Relaxed structures from a DFT study of the step O-H* + TiCl4 → O-TiCl3* + HCl on hydroxylated monoclinic HfO2(-111), with 2.3 terminal OH and 2.3 bridging OH per nm²

They can include metastable forms, forms that only their symmetry keeps from distorting, and reference structures, such as a clean host or a free molecule. Many lattices were held, and may come from another functional. Learned potentials proposed many of the starting structures, and made any amorphous part.

A slab (3 Cl, 11 H, 36 Hf, 78 O and 1 Ti atoms), relaxed in r2SCAN+rVV10 with the first 45 atoms held:
129
Lattice="11.8704 0 0 -4.9449 11.0328 0 0 0 24" pbc="T T F"
H 5.751 0.775 4.754
H 0.148 4.439 4.75
H 6.411 8.122 4.751
O 6.536 0.742 5.306
O 0.933 4.409 5.303
O 7.196 8.091 5.304
H 7.313 2.317 5.539
H 1.708 5.995 5.537
H -3.897 9.674 5.537
O 7.827 3.063 5.944
O 2.221 6.74 5.943
O -3.384 10.418 5.944
O 10.59 0.437 6.467
O 4.985 4.115 6.467
O -0.62 7.793 6.467
O 4.18 0.523 6.641
O -1.425 4.201 6.641
O 4.84 7.878 6.641
Hf 9.5 2.307 7.013
Hf 3.895 5.984 7.013
Hf -1.71 9.662 7.013
O 1.743 1.992 7.059
O 8.008 5.67 7.058
O 2.403 9.348 7.057
Hf 6.26 0.164 7.235
Hf 3.756 2.563 7.218
Hf 0.655 3.841 7.234
Hf -1.849 6.241 7.217
Hf 6.92 7.519 7.234
Hf 4.416 9.918 7.217
O 8.253 0.694 7.278
O 2.648 4.372 7.278
O -2.957 8.05 7.277
Hf 0.508 0.409 7.537
Hf 6.774 4.087 7.537
Hf 1.168 7.764 7.537
O 5.817 2.115 7.938
O 0.213 5.793 7.937
O 6.478 9.47 7.937
O -0.555 2.245 8.128
O 5.71 5.923 8.128
O 0.105 9.6 8.128
O 8.502 3.201 8.479
O 2.897 6.879 8.478
O -2.708 10.556 8.478
O 3.696 2.757 9.179
O -1.908 6.449 9.189
O 4.362 10.119 9.186
O 6.604 0.142 9.534
O 1.004 3.824 9.531
O 7.283 7.514 9.548
O 0.21 0.289 9.692
O 6.476 3.983 9.686
O 0.862 7.662 9.69
Hf 5.492 1.977 10.037
Hf 6.152 9.334 10.043
Hf -0.121 5.66 10.052
Hf -0.268 2.275 10.284
Hf 5.998 5.965 10.287
Hf 0.385 9.636 10.33
O 4.223 0.413 10.378
O 9.626 1.674 10.414
O -1.382 4.084 10.358
O 4.022 5.372 10.418
O 4.884 7.774 10.354
O -1.594 9.033 10.434
Hf 8.512 3.485 10.498
Hf 2.9 7.182 10.496
Hf -2.689 10.847 10.504
Hf 8.356 0.117 10.728
Hf 2.755 3.809 10.711
Hf -2.829 7.454 10.76
O 1.776 1.786 11.099
O 8.04 5.473 11.11
O 2.415 9.163 11.103
O 7.23 1.94 11.237
O 1.632 5.64 11.234
O -3.974 9.304 11.292
O 4.558 3.029 11.566
O -1.061 6.657 11.612
O 5.207 10.348 11.598
O -0.283 2.525 12.309
O 5.997 6.246 12.317
O 0.332 9.871 12.374
O 8.794 3.479 12.639
O 3.206 7.205 12.652
O -2.384 10.861 12.71
O 2.419 3.692 12.784
O 3.088 11.021 12.824
O -3.14 7.349 12.885
Hf 1.465 1.699 13.238
Hf 7.731 5.338 13.235
Hf 2.105 9.041 13.245
O 5.595 1.419 13.487
Hf 4.494 3.264 13.52
O -0.008 5.045 13.486
Hf 1.989 5.608 13.535
O 6.267 8.759 13.537
Hf -3.647 9.306 13.499
Hf 7.594 1.923 13.551
Hf -1.091 6.809 13.633
Hf 5.136 10.571 13.561
O 0.24 0.096 13.734
O 6.512 3.778 13.726
O 0.905 7.434 13.706
Hf -1.27 3.436 13.78
Hf 4.991 7.156 13.777
Hf -0.588 10.923 13.887
O 4.065 5.27 14.132
O 9.667 1.556 14.154
O 3.262 1.766 14.224
O 9.5 5.241 14.26
O -1.564 8.929 14.314
O 3.924 9.013 14.301
O 0.425 2.706 14.821
O 6.67 6.358 14.839
O 1.148 10.073 14.812
H 0.941 3.458 15.228
H 7.179 7.023 15.333
H 1.642 10.786 15.288
O 1.725 4.963 15.44
O 7.309 1.38 15.481
O -3.764 8.783 15.545
H 2.485 4.936 16.027
H 8.067 1.384 16.072
Ti -2.18 8.819 16.242
Cl -0.928 6.854 16.307
Cl -1.325 10.981 16.435
Cl -2.621 8.698 18.434

A slab (3 Cl, 11 H, 36 Hf, 78 O and 1 Ti atoms), relaxed in rev-vdW-DF2 with the first 45 atoms held:
129
Lattice="11.8704 0 0 -4.9449 11.0328 0 0 0 24" pbc="T T F"
H 5.751 0.775 4.754
H 0.148 4.439 4.75
H 6.411 8.122 4.751
O 6.536 0.742 5.306
O 0.933 4.409 5.303
O 7.196 8.091 5.304
H 7.313 2.317 5.539
H 1.708 5.995 5.537
H -3.897 9.674 5.537
O 7.827 3.063 5.944
O 2.221 6.74 5.943
O -3.384 10.418 5.944
O 10.59 0.437 6.467
O 4.985 4.115 6.467
O -0.62 7.793 6.467
O 4.18 0.523 6.641
O -1.425 4.201 6.641
O 4.84 7.878 6.641
Hf 9.5 2.307 7.013
Hf 3.895 5.984 7.013
Hf -1.71 9.662 7.013
O 1.743 1.992 7.059
O 8.008 5.67 7.058
O 2.403 9.348 7.057
Hf 6.26 0.164 7.235
Hf 3.756 2.563 7.218
Hf 0.655 3.841 7.234
Hf -1.849 6.241 7.217
Hf 6.92 7.519 7.234
Hf 4.416 9.918 7.217
O 8.253 0.694 7.278
O 2.648 4.372 7.278
O -2.957 8.05 7.277
Hf 0.508 0.409 7.537
Hf 6.774 4.087 7.537
Hf 1.168 7.764 7.537
O 5.817 2.115 7.938
O 0.213 5.793 7.937
O 6.478 9.47 7.937
O -0.555 2.245 8.128
O 5.71 5.923 8.128
O 0.105 9.6 8.128
O 8.502 3.201 8.479
O 2.897 6.879 8.478
O -2.708 10.556 8.478
O 3.692 2.757 9.193
O -1.913 6.449 9.202
O 4.358 10.118 9.199
O 6.608 0.142 9.548
O 1.007 3.825 9.544
O 7.287 7.515 9.562
O 0.21 0.285 9.707
O 6.475 3.978 9.701
O 0.862 7.658 9.706
Hf 5.493 1.976 10.051
Hf -0.121 5.66 10.066
Hf 6.152 9.333 10.057
Hf -0.266 2.275 10.307
Hf 6 5.964 10.311
O 4.22 0.411 10.398
O 9.625 1.669 10.429
O -1.386 4.082 10.378
O 4.021 5.365 10.432
O 4.88 7.772 10.374
O -1.594 9.028 10.448
Hf 0.387 9.635 10.355
Hf 8.506 3.479 10.517
Hf 2.894 7.175 10.515
Hf -2.695 10.84 10.521
Hf 2.753 3.802 10.744
Hf 8.354 0.111 10.76
Hf -2.83 7.449 10.792
O 1.773 1.784 11.13
O 8.037 5.469 11.141
O 2.414 9.159 11.134
O 7.225 1.933 11.274
O 1.627 5.632 11.272
O -3.977 9.297 11.33
O 4.561 3.021 11.602
O -1.057 6.651 11.648
O 5.212 10.345 11.633
O -0.292 2.518 12.346
O 5.987 6.235 12.355
O 0.325 9.862 12.412
O 8.795 3.474 12.675
O 3.207 7.199 12.688
O -2.383 10.858 12.744
O 2.417 3.682 12.831
O -3.143 7.338 12.93
O 3.087 11.013 12.868
Hf 1.464 1.691 13.285
Hf 7.73 5.33 13.28
Hf 2.103 9.034 13.291
O 5.594 1.406 13.534
O -0.008 5.036 13.534
Hf 7.594 1.917 13.608
Hf 4.491 3.25 13.568
Hf 1.989 5.602 13.591
O 6.266 8.747 13.575
Hf -3.643 9.3 13.552
Hf 5.135 10.558 13.607
Hf -1.097 6.802 13.683
O 0.239 0.089 13.797
Hf -1.272 3.424 13.839
O 6.511 3.77 13.79
Hf 4.989 7.144 13.836
O 0.902 7.428 13.769
Hf -0.592 10.907 13.948
O 9.662 1.546 14.222
O 4.06 5.259 14.2
O 3.258 1.754 14.296
O 9.496 5.231 14.328
O -1.57 8.923 14.372
O 3.922 9.002 14.367
O 0.427 2.697 14.884
O 6.672 6.349 14.903
O 1.15 10.064 14.873
H 0.95 3.463 15.295
H 1.652 10.795 15.348
H 7.188 7.032 15.39
O 7.3 1.356 15.548
O 1.716 4.948 15.507
O -3.779 8.759 15.608
H 8.064 1.359 16.148
H 2.485 4.916 16.099
Ti -2.192 8.804 16.324
Cl -0.926 6.848 16.375
Cl -1.328 10.965 16.515
Cl -2.641 8.68 18.516

A slab (3 Cl, 11 H, 36 Hf, 78 O and 1 Ti atoms), relaxed in PBEsol with the first 45 atoms held:
129
Lattice="11.8704 0 0 -4.9449 11.0328 0 0 0 24" pbc="T T F"
H 5.751 0.775 4.754
H 0.148 4.439 4.75
H 6.411 8.122 4.751
O 6.536 0.742 5.306
O 0.933 4.409 5.303
O 7.196 8.091 5.304
H 7.313 2.317 5.539
H 1.708 5.995 5.537
H -3.897 9.674 5.537
O 7.827 3.063 5.944
O 2.221 6.74 5.943
O -3.384 10.418 5.944
O 10.59 0.437 6.467
O 4.985 4.115 6.467
O -0.62 7.793 6.467
O 4.18 0.523 6.641
O -1.425 4.201 6.641
O 4.84 7.878 6.641
Hf 9.5 2.307 7.013
Hf 3.895 5.984 7.013
Hf -1.71 9.662 7.013
O 1.743 1.992 7.059
O 8.008 5.67 7.058
O 2.403 9.348 7.057
Hf 6.26 0.164 7.235
Hf 3.756 2.563 7.218
Hf 0.655 3.841 7.234
Hf -1.849 6.241 7.217
Hf 6.92 7.519 7.234
Hf 4.416 9.918 7.217
O 8.253 0.694 7.278
O 2.648 4.372 7.278
O -2.957 8.05 7.277
Hf 0.508 0.409 7.537
Hf 6.774 4.087 7.537
Hf 1.168 7.764 7.537
O 5.817 2.115 7.938
O 0.213 5.793 7.937
O 6.478 9.47 7.937
O -0.555 2.245 8.128
O 5.71 5.923 8.128
O 0.105 9.6 8.128
O 8.502 3.201 8.479
O 2.897 6.879 8.478
O -2.708 10.556 8.478
O 3.698 2.761 9.18
O -1.908 6.454 9.189
O 4.364 10.122 9.185
O 6.605 0.147 9.536
O 1.004 3.829 9.532
O 7.284 7.517 9.55
O 0.213 0.289 9.691
O 6.479 3.983 9.685
O 0.866 7.662 9.689
Hf 5.492 1.974 10.032
Hf -0.122 5.658 10.047
Hf 6.153 9.33 10.038
Hf -0.264 2.279 10.284
O -1.385 4.084 10.349
Hf 6.002 5.969 10.288
O 4.881 7.774 10.347
Hf 0.388 9.641 10.332
O 4.219 0.414 10.37
O 9.627 1.678 10.421
O 4.023 5.375 10.424
O -1.592 9.037 10.441
Hf 8.509 3.487 10.501
Hf 2.895 7.184 10.5
Hf -2.694 10.846 10.508
Hf 8.358 0.121 10.731
Hf 2.757 3.814 10.715
Hf -2.827 7.459 10.767
O 1.771 1.789 11.103
O 8.033 5.475 11.115
O 2.41 9.166 11.108
O 7.229 1.94 11.244
O 1.631 5.639 11.241
O -3.974 9.302 11.298
O 4.56 3.027 11.564
O -1.062 6.653 11.611
O 5.208 10.346 11.594
O -0.284 2.536 12.308
O 5.993 6.254 12.319
O 0.33 9.881 12.375
O 8.792 3.485 12.642
O 3.203 7.208 12.654
O -2.386 10.866 12.714
O 2.426 3.694 12.784
O 3.093 11.027 12.82
O -3.137 7.351 12.887
Hf 1.461 1.702 13.245
Hf 7.729 5.342 13.24
Hf 2.096 9.048 13.253
O 5.597 1.433 13.501
Hf 7.599 1.93 13.541
Hf 4.492 3.265 13.518
O -0.004 5.052 13.494
Hf 1.992 5.614 13.528
O 6.267 8.767 13.547
Hf -3.644 9.312 13.504
Hf -1.094 6.806 13.634
Hf 5.134 10.569 13.555
O 0.237 0.099 13.741
O 6.513 3.783 13.743
O 0.905 7.436 13.724
Hf -1.263 3.435 13.79
Hf 4.991 7.159 13.783
Hf -0.584 10.929 13.898
O 4.059 5.276 14.148
O 9.664 1.561 14.163
O 3.264 1.77 14.229
O 9.504 5.243 14.26
O -1.561 8.932 14.316
O 3.925 9.018 14.296
O 0.434 2.723 14.815
O 6.676 6.377 14.838
O 1.159 10.104 14.807
H 0.969 3.52 15.201
H 1.673 10.873 15.244
H 7.197 7.091 15.288
O 1.716 4.896 15.421
O 7.315 1.3 15.461
O -3.769 8.728 15.538
H 8.105 1.273 16.027
H 2.499 4.845 15.993
Ti -2.178 8.802 16.23
Cl -0.938 6.848 16.303
Cl -1.347 10.968 16.421
Cl -2.582 8.717 18.422
